Computed values

An S atom (in Cl3HSW; bonded to H and W) of the adsorbed product of the step O-WCl4* + H2S → O-WCl3(SH)* + HCl (earlier: WCl5 binds at O-H and loses Cl as HCl) on α-cristobalite SiO2(101) with 4.9 single silanols per nm² (coverage 0.61 per nm²) was studied in PBEsol ΔSCF on r²SCAN+rVV10 geometries (remark: its lab check passed, but had no case like this; the product may have lower forms), where its S 2p3/2 core-level binding energy (CLBE, from the surface's pre-adsorption vacuum level, aligned to one measured peak) equals 169.07 eV.